Computed values

Task: estimate the r2SCAN+U result for CaFeSn2O6 (P42/nmc).
Answer: V_zz at the Ca nucleus 4.78 ×10²¹ V/m², EFG asymmetry (Ca) 0.62, magnitude of the Ca quadrupole coupling constant 4.72 MHz, max. NQR freq. (Ca) 0.970 MHz, V_zz at the Sn nucleus -4.68 ×10²¹ V/m² and EFG asymmetry (Sn) 0.51

Q: What does r2SCAN+rVV10 give for the 155Gd Mössbauer resonance in GdKGeS₄ (No. 4)?
A: The Gd isomer shift relative to the SmPd₃ source is 0.55 mm/s, the Gd Mössbauer quadrupole coupling constant e²qQ is -3.45 mm/s, the V_zz at the Gd nucleus is -7.85 ×10²¹ V/m² and the EFG asymmetry (Gd) is 0.65.

Task: estimate the DFT-r2SCAN result for RhPTe (No. 14).
Answer: hole effective mass along a direction 11° from [101̄] 0.20 m_0, hole effective mass along a direction 11° from [101] 0.33 m_0 and hole effective mass along [010] 0.90 m_0

Q: What does DFT-r2SCAN give for Sn₂Ni₂Ca (No. 139)?
A: The ε_2^inter(3 eV) is 11 and the ε_2^inter(5 eV) is 6.8.